First-principles data

Formula, Symmetry, System, Method, Remark, Shortest bond length of V at the dislocation core in the 0 charge state [angstrom], Löwdin atomic charge of V at the dislocation core (defect charge state 0) [e], "Local magnetic moment of V at the dislocation core, charge state 0 (Hirshfeld partitioning) [μ_B]", "Distance r from the core center, most stable site, charge state 0 [angstrom]", "Excess Voronoi volume of its most stable site in the clean dislocation core, for charge state 0 [%]"
C1 Si1, F4̄3m, "vanadium on the silicon sublattice at the Si-core Lomer dislocation, Burgers vector 1/2⟨110⟩, line along ⟨110⟩, glide plane (001), core structure: 5/7 ring, one defect per 12.3 Å of line", r2SCAN meta-GGA, the crystal between the cell's cores is strongly sheared, 1.99, 1.13, 0.99, 1.9, 14.5